First-principles data

1. BiXeBr3 [I4132]: DFT (r2SCAN) formation enthalpy -0.7 eV atom⁻¹
2. Be3CuFe2 [P63/mmc, #194]: DFT-PBE calculated VBM–CBM gap 0.0 eV